Calculated properties

Task: estimate the r²SCAN+rVV10 result for a surface Al atom (bonded to 4 O, and to F of the adsorbate; 1.4 Å below the adsorbate-free surface's top heavy atom) beside reacted MoF6 (split into F5MoO (with O from the slab, with no bond to the surface) and F (on Al)) on amorphous Al2O3 with 7.2 OH groups/nm² (surface coverage 0.90 nm⁻²) (remark: one small patch, and a learned potential made the glass; the surface is metastable, as it has a lower form; includes a rearrangement of the slab; other products may be lower).
Answer: smallest bond length d(Al–O) 1.77 Å, length of the longest aluminum–oxygen bond 2.22 Å and surface–adsorbate Al–F bond length 1.67 Å